Computed values

With r2SCAN, we obtain for Cr1 Pt5 (space group Cmmm) a modulus of rigidity (G) of 80 GPa and a Young's modulus of elasticity of 216 GPa. With r2SCAN, we obtain for the (01-18) surface plane of Se4 Sn3 Sr1 (space group R-3m) a surface energy per unit area of 0.11 J m-2. With derived from a search for surface states (r2SCAN), we obtain for wurtzite-derived Zn3WN4 (remark: may differ on a face or cut of like energy) a surface-to-bulk band gap ratio (semilocal DFT) of 94 %. Calculations on Y2C electride (space group R-3m) with r2SCAN yield a site magnetic moment (max.) of 0.02 μ_B, a μ_0M_s of 0.05 T and an absolute value of the spin polarization at E_F of 4 %. Calculations on the (110) surface of TaWSi4 (space group P4/mmm) with r2SCAN yield a surface energy per unit area of 2.40 J m-2. With r2SCAN+D4, we obtain for Bi2Sb2S3 (space group R-3m) a modulus of rigidity (G) of 19 GPa and a Young's modulus of elasticity of 48 GPa. Calculations on As1 S2 (space group C2) with r2SCAN+rVV10 yield an E_f of -0.13 eV per atom. Calculations on the (20-23) surface of Ba3SrTa2O9 (space group P63/mmc) with r2SCAN (remark: perhaps lowered by a distortion) yield a surface energy per unit area of 1.00 J m-2.